First-principles data

| Compound | Symmetry | Case | Method | Remark | Result |
|---|---|---|---|---|---|
| HfSiO4 | I4_1/amd, tetragonal | Ti–P defect pair (Ti_Hf–P_Si), charge -1, spin 1, about Cs symmetry | PBEsol on HSE06 geometries | - | net unpaired spin on all hafnium atoms combined 0.12 electrons; net unpaired spin on all oxygen atoms combined 0.25 electrons; net unpaired spin on all phosphorus atoms combined 0.01 electrons; net unpaired spin on all silicon atoms combined 0.03 electrons; net unpaired spin on all titanium atoms combined 1.59 electrons |
| monoclinic HfO2 | - | W–Si defect pair (W_Hf–Si_Hf), charge -1, spin 1/2, about C1 symmetry | r²SCAN on HSE06 geometries | may be spin-contaminated | net unpaired spin on all hafnium atoms combined 0.04 electrons; net unpaired spin on all oxygen atoms combined 0.11 electrons; net unpaired spin on all silicon atoms combined -0.60 electrons; net unpaired spin on all tungsten atoms combined 1.46 electrons |